Ir7Al in Fm-3m, #225 by r2SCAN => density ρ 20.19 g/cm3, decomposition energy (negative if stable) 11 meV per atom, cohesive energy 6.93 eV per atom, DOS at the Fermi level 0.64 per eV per atom